Computed values

Calculations on the gas-phase dissociative electron attachment e⁻ + VOCl2 → VOCl + Cl⁻ with PBE0-D3(BJ)//ωB97X-D3(BJ) (remark: not checked against measurements) yield a thermochemical threshold energy at 0 K of 0.49 eV.
Calculations on the dissociative attachment of a free electron to SeO2Cl2 (gas phase, products SeO2Cl⁻ and Cl) with B2GP-PLYP-D3(BJ)//ωB97X-D3(BJ) (remark: not checked against measurements) yield a thermochemical threshold energy at 0 K of -2.60 eV.
Calculations on the gas-phase dissociative ionization e⁻ + SiMe2(NMe2)2 → SiMe(NMe2)2⁺ + CH3 + 2 e⁻ with PBE0-D3(BJ)//ωB97X-D3(BJ) (remark: not checked against measurements) yield a thermochemical threshold energy at 0 K of 8.96 eV.
With B2GP-PLYP-D3(BJ)//ωB97X-D3(BJ), we obtain for the gas-phase dissociative ionization e⁻ + HfCl2Br2 → HfCl2Br + Br⁺ + 2 e⁻ (remark: not checked against measurements) a thermochemical threshold energy at 0 K of 16.28 eV.
With r2SCAN-D4//ωB97X-D3(BJ), we obtain for the gas-phase ion-pair formation e⁻ + BF3(py) → BF3⁻ + pyridine⁺ + e⁻ (py: pyridine) (remark: not checked against measurements) a thermochemical threshold energy at 0 K of 10.25 eV.
Calculations on the gas-phase electron-impact dissociative ionization TiF(OH)2 + e⁻ → F⁺ + Ti(OH)2 + 2e⁻ with B2GP-PLYP-D3(BJ)//ωB97X-D3(BJ) (remark: not checked against measurements) yield a thermochemical threshold energy at 0 K of 23.69 eV.
Calculations on the gas-phase dissociative ionization e⁻ + Cr(CO)2 → Cr(CO) + CO⁺ + 2 e⁻ with B2GP-PLYP-D3(BJ)//ωB97X-D3(BJ) (remark: not checked against measurements) yield a thermochemical threshold energy at 0 K of 14.46 eV.
With B2GP-PLYP-D3(BJ)//ωB97X-D3(BJ), we obtain for the gas-phase ion-pair formation e⁻ + In(CH2Ph)Cl2 → InCl2⁻ + CH2Ph⁺ + e⁻ (remark: not checked against measurements) a thermochemical threshold energy at 0 K of 5.97 eV.